compound & space group & method & remark & formation energy per atom [eV per atom] \\
\hline
tetragonal Ti$_2$ZrPb$_3$O$_9$ & P4mm & LDA & doubtful: it includes the strain energy of another functional's geometry & -2.6 \\
trigonal ordered Cd$_{0.5}$Zn$_{0.5}$S$_{0.5}$Se$_{0.5}$ & P3m1 & PBE & - & -0.6 \\